Calculated properties

When the initial uptake of bis(cyclopentadienyl)dimethylhafnium with no inhibitor on amorphous Si3N4 with 4.3 NH2 and 4.3 NH per nm² versus amorphous SiO2 with 4.1 OH per nm² (precursor at 10 Pa) is calculated with transition-state theory on HSE06-D3(BJ)//r²SCAN+rVV10 (no better than guessing on published processes) (remark: r2SCAN+rVV10 missed its lab check on sticking probabilities; first steps on ideal surfaces, not a film's selectivity; one patch of a glass that a learned potential made; the slab has a lower form; this approach missed its lab check on selectivity), the log10 of the uptake rate ratio of Si₃N₄ to SiO₂ at 150 °C is -6.6, the log10 of the uptake rate ratio of Si₃N₄ to SiO₂ at 250 °C is -6.7 and the log10 of the uptake rate ratio of Si₃N₄ to SiO₂ at 350 °C is -6.6.